Computed values

orthorhombic Ce4C2Br5 in No. 71 by r2SCAN+rVV10 → spin polarisation of current 20 %
trigonal Sr3Te2S in No. 164 by r2SCAN+rVV10 → theoretical least direct gap with spin-orbit coupling 2.56 eV
cubic YScZnGa in No. 216 by DFT (r2SCAN) → shear modulus 46.9 GPa, Young's modulus 117 GPa, Poisson ratio 0.24, density 5.43 g/cm³, hydrostatic bulk modulus 76.2 GPa, universal anisotropy index 1.2
tetragonal Rh4AuZnGa2 in No. 123 by DFT (r2SCAN) → absorption of a small sphere in water (400 to 700 nm) 17 μm²/μm³, absorption of a small sphere in water (700 to 1350 nm) 6.1 μm²/μm³
monoclinic Ag5Sc2F12 in No. 12 by r2SCAN shifted to the HSE06 gap → theoretical onset above band gap 0.03 eV, onset of direct absorption at 10 per μm 2.49 eV, direct absorption at 589 nm 7.1 per μm, efficiency of an ideal solar cell 0.5 μm thick by direct absorption 25.4 %
cubic VCr2Fe in No. 216 by DFT (r2SCAN) → net moment 0.22 μB/atom
tetragonal FeInTeO6 in No. 102 by r2SCAN+U → energy above hull 25 meV/atom, density 6.28 g/cm³, formation energy with spin-orbit coupling -1.560 eV/atom
Sr6NiPd in P-31c by DFT (r2SCAN) → elastic constant (C11) 31.5 GPa, elastic constant (C12) 10.6 GPa, elastic constant (C13) 10.4 GPa, elastic constant (C33) 38.2 GPa, elastic constant (C44) 9.8 GPa, elastic constant (C15) -1.2 GPa